| formula | symmetry | method | result |
|---|---|---|---|
| cubic LiYPdSn | F-43m | r2SCAN meta-GGA | mh* (harmonic average over directions) 0.224 mₑ |
| tetragonal TiNi5Sb | P4/mmm | r2SCAN meta-GGA | 300 K lattice-scattering resistivity in the basal plane 61.04 μΩ·cm; phonon-induced electrical resistivity in the c direction at 300 K 111.4 μΩ·cm; e-ph coupling constant 0.447; conduction-electron mean free path at 300 K 3.994 nm |
| Li2ThGeS4 | P2/m | revTPSS | average electron effective mass 0.75 mₑ |
| orthorhombic ordered SrSe0.8Te0.2 | Immm | DFT (PBEsol) | mh* (harmonic average over directions) 0.423 mₑ; Voigt–Reuss–Hill shear modulus 27.36 GPa; VRH Young's modulus 67.70 GPa; νH 0.237; polycrystalline longitudinal sound velocity 4.101 km s⁻¹ |